Calculated properties

the aqueous cleavage of the Si-Ge bond of Si(OH)3-GeH3 (a cluster model of SiGe) by F⁻, 3 further explicit waters, etchant at 1 mol/L, associative path; ωB97M-V/C-PCM//B3LYP-D4 (remark: this method missed its lab check); ΔG of the product complex vs. separated reactants (25 °C) -65.7 kJ mol⁻¹
amorphous In-Zn oxide (In:Zn = 1:5), O atom (neighbours In at 2.18 Å (which has 6 O), Zn at 2.18 Å (4 O), Zn at 2.20 Å (5 O), In at 2.31 Å (5 O), In at 2.34 Å (6 O); H at 2.30 Å; 2.3 Å from the defect) at interstitial H (charge 0; as H on metal; nearest metals Zn at 1.7 Å, Zn at 2.2 Å, Zn at 2.6 Å, In at 2.6 Å and Zn at 2.6 Å); r2SCAN (remark: a learned potential made the glass; this form is never the stable one in HSE06); s-like net spin within the atom's PAW radius 0.006 electrons; p contribution to the atom's net spin in its projector augmented-wave (PAW) sphere 0.117 electrons
HCl adsorbed on GaN(0001), with NH2 on three in four of the top Ga atoms and NH3 on the rest, coverage 0.95 per nm², intact; RPA@PBEsol//r2SCAN+rVV10 (remark: not checked against measurements; the slab has an unscreened polarization field; at best metastable, as a reacted form is lower in r2SCAN+rVV10); binding energy to the surface (negative if bound) -0.09 eV
polar orthorhombic hafnium(IV) oxide in Pca2$_1$, no. 29, hafnium vacancy neighboring the oxygen vacancy ($\mathrm{V_{Hf}}$–$\mathrm{V_{O}}$), charge -1, spin 1/2, on the O site with 3 Hf at a mean 2.10 Å, about C1 symmetry, nucleus: Hf with 7 O at 2.06 to 2.25 Å, 3.79 Å from the atom with the most spin; HSE06 (remark: this charge is never the stable one; the electron may be partly the host's own); net unpaired spin inside the atomic Voronoi polyhedron 0.003 electrons; N$_d$↑ − N$_d$↓ in the atom's PAW sphere 0.002 electrons
a-In-Ga-O (cation ratio In:Ga = 1:1), O atom (bonded to 3 In and 1 Ga; 2.33 Å from the defect) at an O vacancy (charge +2; the missing O was bonded to 1 In and 3 Ga; nearest metals In at 2.0 Å, Ga at 2.3 Å, Ga at 2.5 Å, Ga at 2.6 Å and Ga at 2.9 Å); r2SCAN (remark: not checked against measurements; a learned potential made the glass; without the cell's charged background, about 0.2 eV higher per unit of positive charge; with the core hole its sign may differ); initial-state ΔBE(O 1s) vs. the O mean in the defect-free film 0.47 eV; initial-state ΔBE(O 1s) vs. the same atom without the defect 0.23 eV
bare W(110), reaction [C5H7O2]* + Zr(NMe2)4 → NMe2* + [C5H7O2]Zr(NMe2)3* (Zr(NMe2)4 = tetrakis(dimethylamido)zirconium) at a full inhibitor layer of acetylacetone (enol) (bound by Hacac → C5H7O2* + ½ H2; 2.7 per nm²), 1.48 nm² cell, gas at 10 Pa; transition-state theory on r2SCAN+rVV10 (remark: not checked against measurements; a higher saddle may lie on the way; with estimated vibrations); log₁₀ of the Arrhenius prefactor for the surface reaction starting from the adsorbed state, in s⁻¹, at 250 °C 8.0; log10(k/s⁻¹) from the adsorbed state at 250 °C -19.4
the reaction ScBr* → Sc* + Br* on Al/Sc-terminated Al3Sc(111) precovered with 12.1 N per nm², 1.16 nm² cell; harmonic transition-state theory on RPBE//rev-vdW-DF2 (remark: the surface itself rearranges; the layer rearranges into a higher form than its reference, and a lower one may exist; the layer rearranges into a lower form than its reference; an adsorbed state may be short-lived; the layer has a lower arrangement that the search missed; the barrier may be too high, as the path starts above the reactants' lowest state; the saddle has no imaginary mode on a rigid slab; may include a further rebuilding of the surface); 300 °C reverse rate constant per site at unit coverages, log10(k/s⁻¹) 4.1
4-atom Cu cluster on the bare TiN(100) surface, no chemical reaction with the support; RPBE (remark: the same calculation in r2SCAN+rVV10 missed its lab check); energy of the heaped or upright form less the flat-lying form 0.04 eV